Simulation summary

According to HSE06, Mg3P2 (C2/m) has a computed direct band gap of 2.535 eV. When Mg3P2 (Ia-3) is measured, the band gap is 1.6 eV (approximate value).
According to r2SCAN0, Sc₂InSe₄Cl (C2/m) has a computed direct band gap of 2.547 eV.
According to PBEsol+D3, MgHF (P4/nmm) has a computed direct band gap of 1.265 eV.
At the HSE06+D3 level, C6H6S6 (P21/c) (+2.4% uniaxial strain along [010]) shows a computed direct band gap of 3.573 eV, a hole eff. mass (directional harmonic avg.) of 4.070 mₑ, a strain energy Es of 0.474 meV per atom and a uniaxial stress (tension positive) of 0.274 GPa.
According to PBE0, As2S3 (P-1) (+2% biaxial strain in the (001) plane, other dimensions held) has a computed direct band gap of 3.839 eV. Measurements on unstrained As2S3 (phase not stated) find a smallest direct gap of 2.9 eV (single crystal, optical absorption and reflectivity).
According to LDA, Ag₂HgSiSTe₃ (Cm) has a computed direct band gap of 0.327 eV.
At the DD-PBE0 level, YAu₃O₆ (yttrium gold oxide) (C2/m) shows a computed direct band gap of 2.326 eV.
At the HSE12 level, ordered Cu₂GeTe₀.₅S₀.₅Se₂ (Cm) ((010)-plane biaxial strain: -3%, cell clamped out of plane) shows a computed direct band gap of 1.416 eV.
According to HSE03, Sn₂As₂Se₅ (P3̄m1) (under +3% shear between [11̄00] and [0001]) has a computed direct band gap of 0.528 eV.
According to HSEsol, La4NiO8 (Cmmm) (-1% uniaxial strain along [001]) has a computed direct band gap of 2.077 eV.
According to mBJ, ordered ZnS₀.₁₂₅Se₀.₈₇₅ (P3m1) has a computed direct band gap of 2.797 eV.
According to DD-RSH-CAM, ordered K₀.₅Na₀.₅BiTi₂O₆ (Amm2) has a computed direct band gap of 4.966 eV.